| Compound | Case | Functional | Net spin on all the C atoms [electrons] | Net spin on all the P atoms [electrons] | Net spin on all the Si atoms [electrons] |
|---|---|---|---|---|---|
| 4H-SiC | V_Si-P_Si, 4H polytype, charge 0, spin 3/2, on the hexagonal site of Si and the quasi-cubic site of Si, about Cs symmetry | r2SCAN on HSE06 geometries | 2.88 | 0.01 | 0.11 |